First-principles data

Cs2Se4S [P-1] by r²SCAN+rVV10 -> mean atoms-in-molecules (AIM) charge on Cs 0.80 e, mean atoms-in-molecules (AIM) charge on Se -0.30 e, mean atoms-in-molecules (AIM) charge on S -0.39 e